monoclinic CoNi4Si10 (space group C2/m), (001)-plane biaxial strain: -1%
functional: MACE-MPA-0 (machine-learned potential)
V/N: 13.2 Å³/atom